1. Rh6Al2B in No. 225: hybrid DFT (HSE06) theoretical band gap 0.0 eV
2. CdSn2O2Br2 in No. 12, sheet, 2L: hybrid DFT (HSE06) theoretical band gap 3.0 eV
3. MoRuGe, (11-20) film, roughly 8 angstroms thick, using the ordered phase's crystallographic axes, outermost ruthenium atoms replaced by palladium: HSEsol theoretical band gap 0.0 eV
4. Ag2GaBS4 in No. 82: hybrid DFT (HSE06) theoretical band gap 2.8 eV
5. Pt6Cu5Sb, (001) film, roughly 12 angstroms thick, using the ordered phase's crystallographic axes, outermost copper atoms replaced by gold: hybrid DFT (HSE06) theoretical band gap 0.0 eV
6. In6BiSb2Se3 in C2/m: HSE12s+SOC theoretical band gap 0.0 eV
7. Mg2Pd4Sn3, (001) film, ~9 Å slab cut parallel to the {0001} planes of the hexagonal parent structure: HSE12s theoretical band gap 0.0 eV
8. GeTe in No. 83, (110) facet, 13.8 Å thin film: DFT (LDA) theoretical band gap 0.0 eV [experiment: bulk GeTe (amorphous): optical gap 0.52 eV (298 K, photon energy where absorption coefficient is 100 cm-1)]
9. Ti2NbAl9 in Immm: hybrid DFT (HSE06) theoretical band gap 0.0 eV
10. Ba2Sc2Sb2P in No. 139: HSEsol theoretical band gap 0.0 eV
11. PdNi2Au3Sn6 in No. 164, (10-10) facet, 7.1 Å thin film: HSEsol theoretical band gap 0.0 eV
12. Pt3Pd2Ga in No. 12, (010) facet, 12.5 Å thin film: hybrid DFT (HSE06) theoretical band gap 0.0 eV
13. BaPt2CuGa4 in No. 166, (10-10) facet, 3.7 Å thin film: DFT-PBEsol theoretical band gap 0.0 eV
14. PtCu4, (001) film, about 7 Å thick, with Ag for the outermost Cu: HSEsol theoretical band gap 0.0 eV
15. rock-salt InAs, (110) facet, 12.0 Å thin film: r2SCAN+SOC theoretical band gap 0.0 eV [experiment: bulk InAs (phase not stated): band gap 0.36 eV (300 K, thermal band gap)]
16. RbLiCdS2 in No. 12, (010) facet, 4.2 Å thin film: hybrid DFT (HSE06) theoretical band gap 3.4 eV